First-principles data

Task: estimate the HSE06 on r²SCAN geometries result for an O atom (bonded to 2 In and 1 Ga; 3.01 Å from the defect) at interstitial H (charge +1; as a hydroxyl; nearest metals Ga at 2.4 Å, In at 2.5 Å, In at 2.8 Å, In at 2.9 Å and In at 3.0 Å) in amorphous indium gallium zinc oxide with an atomic ratio of In:Ga:Zn = 3:2:1 (remark: such values missed their lab check; a learned potential made the glass).
Answer: quadrupole coupling C_Q of ¹⁷O 4.84 MHz